Computed values

Compound & Space group & System & measured & Functional & WF [eV] \\
\hline
rocksalt zirconium carbide & No. 225 & (001) facet, 4.7 Å thick film & ZrC (Fm-3m): work function = 3.8 eV & PBE & 3.12 \\